[rev-vdW-DF2] Ni(CH2CHCH2)Cp adsorbed on Al/Ni-terminated NiAl(110) precovered with 2.1 CH2CHCH2 per nm², in-plane cell area 0.94 nm²: longest Ni–C bond in the adsorbed species = 2.17 Å, longest intra-adsorbate C-C bond length = 1.45 Å